formula  space group  system  functional  remark  result  experiment
PdNi2In  P4/mmm, tetragonal  -  DFT-PBEsol  -  mean density of states in a window of roughly ±0.2 eV centred on EF 1.015 states/eV per atom; ⟨vF⟩ 2.484 10⁵ m/s; near-EF spin polarization -43.26 %; maximum local spin moment 0.280 μ_B  -
Mg2Cd2Zn3S7  Cm  -  AM05  doubtful: it includes the strain energy of another functional's geometry  ΔHf -0.9 eV atom⁻¹  -
WC  P63/mmc  -  RPA@r2SCAN  -  energy relative to the WC-type phase 222.2 meV/atom  -
Ag5Sn  R32  -  mTASK  -  mean density of states in a window of roughly ±0.2 eV centred on EF 0.249 states/eV per atom  -
L12 Ag3In  -  +3.6% [111] uniaxial strain, lateral dimensions fixed  DFT-r2SCAN  -  theoretical band-gap energy 0.0 eV  -
MoMnBr5  C2/c  -  DFT-PBEsol  -  mean atomic volume 30 Å^3/atom  -
AgInMnTe2  I-4m2, tetragonal  -  GAM  -  total magnetic moment per atom 0.0 μ_B/atom  -
PbSe  Cmcm, orthorhombic  -  LDA (VWN)  -  theoretical direct band gap 0.712 eV  PbSe (rocksalt, Fm-3m): smallest direct gap 0.29 eV (300 K, direct)
Sb2Sc2Se3Te3  R3m, rhombohedral  -1.5% (0001) biaxial strain  r2SCAN+D3(BJ)  -  elastic strain energy 4.111 meV/atom; average in-plane normal stress (+ tensile, − compressive) -1.564 GPa  -
MgHgS2  Pmc21, orthorhombic  -  DFT-HSE06  -  theoretical direct band gap 2.221 eV  -
chalcopyrite CuGaTe2  I-42d, tetragonal  +1% [110] uniaxial strain, lateral dimensions fixed  evGW@r2SCAN  -  theoretical band-gap energy 1.1 eV  unstrained CuGaTe2 (chalcopyrite, I-42d): band gap 1.2 eV (300 K)
Nb3Si4C7  R3m, rhombohedral  -  SevenNet-0 (machine-learned potential)  -  ΔHf -0.1 eV atom⁻¹  -